{"compound": "Pd2NiTe6", "space_group": "P-31m", "system": "(10-10) surface, 6.0 Å film", "method": "HSE06", "DOS within ~0.2 eV of EF [states/eV per atom]": 0.454}
{"compound": "TlSr", "space_group": "Pm-3m, no. 221", "system": "(110) facet, 11.4 Å film", "method": "r2SCAN", "E_vac − EF [eV]": 2.91}